First-principles data

According to DFT-r2SCAN, ScFe6Ga6 in Immm has a width of hyperbolic range of 0.00 eV and a mean interband ε2 from 800 to 2500 nm of 39.